First-principles data

N(CH3)3/γ-TiAl(110) (Al-terminated)
functional: detailed balance with unit sticking on r2SCAN+rVV10//rev-vdW-DF2
remark: the same calculation in rev-vdW-DF2 missed its lab check on binding energies; the slab's lower magnetic state isn't used
log10 of the desorption rate constant in s⁻¹ (200 °C): 5.4
log10 of the desorption rate constant in s⁻¹ (300 °C): 7.3
log10 of the desorption rate constant in s⁻¹ (400 °C): 8.6

wz-AlN:Ca,Ge with 8.33% Ca and 8.33% Ge as percentages of all cation sites, stress-free, one quasi-random Al40Ca4Ge4N48 cell, lowest unconstrained path found for polarization reversal in 48 formula units
functional: r2SCAN+rVV10
volume per cation site (at the transition state): 22.19 Å³
c/a ratio (at the transition state): 1.608
calculated band gap (at the transition state): 2.84 eV

the fcc Ir(111) / C2/m CuAl(010) junction, listed from the bottom up, matched at 21:2 surface cells, strained by up to 1.6%, each crystal's close-packed rows turned from the last one's by 3°
functional: PBEsol + Landauer transport
remark: the same calculation in r2SCAN missed its lab check on sharp joins of pure metals; an idealized interface
specific resistance: 1.35 fΩ m²
mean electron reflection probability (incident from the lower Ir): 78.1 %
mean electron reflection probability (incident from the upper CuAl): 34.8 %
Landauer conductance per area: 0.4191 ×10¹⁵ S/m²

a vacancy of O at the 180° domain wall on (21-30) in wurtzite ZnO, an IDB* with a kink every 2½ cells, whose step moves those kinks, charge 0, one defect per 89 Å² of wall
functional: PBEsol on r2SCAN+rVV10 geometries
remark: not checked against measurements
barrier for the wall to step through the defect (easier direction): 0.366 eV
barrier for the wall to step through the defect (harder direction): 0.366 eV
highest overall climb for the wall to pass the defect (easier direction): 0.584 eV
highest overall climb for the wall to pass the defect (harder direction): 0.584 eV
barrier for the same area of wall without the defect: 0.482 eV

(110) 180° DW in the tetragonal phase of BaTiO3, at -1% biaxial strain across the polar axis
functional: r2SCAN+rVV10
mean bond length of Ba (inside a domain): 2.826 Å
mean bond length of Ti (inside a domain): 2.001 Å
mean bond length of Ba (at the wall): 2.825 Å
mean bond length of Ti (at the wall): 2.000 Å
mean bond length of Ba (at the moving wall's transition state): 2.824 Å
mean bond length of Ti (at the moving wall's transition state): 1.999 Å

a-InGaZnO (In:Ga:Zn = 1:3:6), Zn atom (neighbours O at 1.94, 2.00 and 2.03 Å; nearest metal Zn at 2.84 Å; 1.81 Å from the defect) with the most spin in its sphere at an O vacancy (charge +1; the missing O was bonded to 4 Zn; nearest metals Zn at 1.8 Å, Zn at 2.1 Å, Zn at 2.7 Å, Zn at 2.8 Å and Ga at 3.5 Å)
functional: HSE06 on r2SCAN geometries
remark: a learned potential made the glass; this form is never the stable one in HSE06
net s spin on the atom (in its PAW sphere): 0.085 electrons
net p spin on the atom (in its PAW sphere): 0.062 electrons
net d spin on the atom (in its PAW sphere): -0.002 electrons

nitrogen vacancy (V_N) in the vicinity of the Al2O3/Al0.25Ga0.75N(0001) interface, 6.1 Å into the Al0.25Ga0.75N from interface 2, the N face, (000-1), of Al0.25Ga0.75N against Al2O3, total charge +2, reaction: H in the N vacancy → the vacancy + H on a nearby anion
functional: HISS + transition-state theory with a kT/h prefactor
remark: one path at one site in one model; the products have a lower arrangement; not checked against measurements
log10 of the zero-point-corrected reverse rate per second (at 125 °C): 2.9
log10 of the zero-point-corrected reverse rate per second (at 400 °C): 7.2

Ta (Im-3m), isolated [100] wire in vacuum, 0.46 nm in diameter,, 3 atoms per repeat
functional: RPBE on rescaled r2SCAN geometries
remark: functionals differ widely on its moments
largest atomic magnetic moment: 0.00 μB

GaN (P63mc) with Si on 6.25% of the N sites (2.7×10²¹ cm⁻³), periodic array of neutral dopants, at the undoped r2SCAN lattice, no spin-orbit coupling
functional: TASK on r2SCAN geometries
remark: not checked against measurements; the valence band edge is ill-defined
shift on doping of the lowest level into which the valence band edge splits (majority spin): -0.158 eV
spectral weight of the lowest level into which the valence band edge splits (majority spin): 64 %
shift on doping of the second-lowest level into which the valence band edge splits (majority spin): 1.842 eV
spectral weight of the second-lowest level into which the valence band edge splits (majority spin): 21 %

gas-phase reaction Al(CH3CH(CH3)O)I2 → Al(CH3CH(CH3)O)I + I
functional: a collision-limit estimate on ωB97M(2)//PBE0-D3(BJ) with Lindemann falloff
remark: not checked against measurements
log10 of an upper bound on the rate constant in s⁻¹ (300 °C, in 100 Pa of N2): -13.7

wurtzite AlN with Zn on 16.7% of the cation sites and Ti on 16.7% of the cation sites, stress-free, one quasi-random Al32Zn8Ti8N48 cell, uniform polarization reversal through the layered hexagonal structure
functional: r2SCAN+rVV10
remark: this method missed its lab check; real films switch at far lower fields
intrinsic coercive field from the path's steepest slope (forward): 21.0 MV/cm
intrinsic coercive field from the path's steepest slope (backward): 20.4 MV/cm

NiScC2 (P4/nmm), r2SCAN structure
functional: r2SCAN
mean Fermi velocity: 4.14 ×10⁵ m/s

wz-AlN:Be,Hf with 12.5% Be and 12.5% Hf as percentages of all cation sites, stress-free, one quasi-random Al36Be6Hf6N48 cell, single domain
functional: LDA
remark: not checked against measurements
piezoelectric constant e33: 2.63 C/m²
piezoelectric constant e31: -0.82 C/m²
piezoelectric constant e15: -0.26 C/m²
piezoelectric constant e31,f of a clamped film: -2.10 C/m²

rutile (TiO2), hydrogen-hydrogen pair (H_i–H_i), charge +2, C1 symmetry, local vibrational mode: the 2nd highest of 4, mainly a stretch of O-H
functional: r2SCAN
remark: the perfect host has unstable modes in r2SCAN
harmonic wavenumber: 3491 cm-1
harmonic wavenumber (D in place of H at both of the defect's H): 2540 cm-1
harmonic wavenumber (¹⁸O in place of ¹⁶O at an O 0.98 Å from the defect's H): 3480 cm-1

HfO2 (Pca21), Nb on Hf's site
functional: DD-RSH-CAM
remark: less sure for a partly filled d or f shell; this method missed its lab check
transition level above valence band (+1/0): 4.41 eV
transition level below conduction band (+1/0): 2.70 eV
transition level above valence band (0/-1): 5.02 eV
transition level below conduction band (0/-1): 2.08 eV
transition level above valence band (-1/-3): 6.28 eV
transition level below conduction band (-1/-3): 0.82 eV

tetragonal polymorph of ZrO2 (P42/nmc) with cerium replacing 6.25% of the host cations, clamped to the polar phase's (001) plane at -1% biaxial strain, in its own lowest orientation, one quasi-random Zr30Ce2O64 cell
functional: r2SCAN
remark: the same calculation in r2SCAN+rVV10 missed its lab check
energy relative to the polar Pca21 film: 19.5 meV per formula unit

oxygen vacancy (V_O) in the vicinity of the Al2O3/GaN(0001) interface, 3.2 Å into the amorphous Al2O3 from interface 2, the N face, (000-1), of GaN against Al2O3, at a site bonded to 3 Al
functional: HSE06
remark: one site in one model
net spin moment (charge state 0): 0.00 μB
shortest distance across the vacancy, Al-Al (charge state 0): 3.08 Å

Cu substituting for Co at the coincidence interface of Si-terminated CoSi2(111) with Ta-terminated WC-type TaN(0001), one solute atom per 0.86 nm², matched at 7:12 surface cells, rotated by 10.9°, TaN strained by -2.2% and -2.2%
functional: r2SCAN
remark: not checked against measurements; an idealized interface, with no sites tried inside the TaN; the conductor would break within itself first
free-surface segregation energy from a substitutional site in bulk CoSi2 (negative if bound) (solute on the TaN fracture surface): 0.45 eV

a 5-atom Ag cluster on bare WC(0001), ending in W, unreacted with the surface
functional: r2SCAN+rVV10
remark: this method missed its lab check
energy of the heaped or upright form less the flat-lying form: 0.66 eV

low-density non-crystalline InGaZnO4 (mass density 5.24 g/cm³), 24 Zn atoms, defect-free, quenched sample 7
functional: r2SCAN
remark: not checked against measurements; a learned potential made the glass
mean initial-state Zn 1s binding-energy shift (of the 23 bonded to 4 O, relative to the mean of all): 0.01 eV

splitting of chemisorbed MoCl2 into adsorbed MoCl and a chlorine adatom on Si-terminated MoSi2(112) with the tetragonal structure
functional: harmonic transition-state theory on rev-vdW-DF2
remark: this method missed its lab check on barriers
log10 of the forward rate constant in s⁻¹ (200 °C): 5.4
log10 of the forward rate constant in s⁻¹ (300 °C): 6.7
log10 of the forward rate constant in s⁻¹ (400 °C): 7.7
log10 of the backward rate constant in s⁻¹ (300 °C, per site at unit coverages): 4.4

amorphous In-Ga-Zn oxide (In:Ga:Zn = 1:1:2), O atom (bonded to 2 In and 2 Zn; 3.78 Å from the defect) at an O vacancy holding two H (charge +2; as one H on metal and a hydroxyl; the missing O was bonded to 1 In and 3 Zn; nearest metals Zn at 2.0 Å, Zn at 2.0 Å, In at 2.1 Å, Zn at 2.4 Å and Zn at 3.6 Å)
functional: r2SCAN
remark: such values missed their lab check; a learned potential made the glass
quadrupole coupling C_Q of ¹⁷O: 1.85 MHz
field-gradient asymmetry η: 0.89

the gas-phase reaction Sb(NHtBu)3 → Sb(NH2)(NHtBu)2 + Me2C=CH2
functional: CCSD(T)//PBE0-D3(BJ)
remark: not checked against measurements
reaction enthalpy at 298 K: 62.5 kJ/mol

Si(100)-(2×1), with one H on each dimer atom, ordered monolayer of the alkene C13H26 (Si-H* + R-CH=CH2 → Si-CH2CH2R*, R = undecyl), 3.38 molecules per nm², 2 per cell
functional: rev-vdW-DF2
remark: not checked against measurements
reaction energy per molecule (from the uncoated surface and the gas, negative if favourable): -2.29 eV
reaction energy per area (from the uncoated surface and the gas, negative if favourable): -7.7 eV/nm²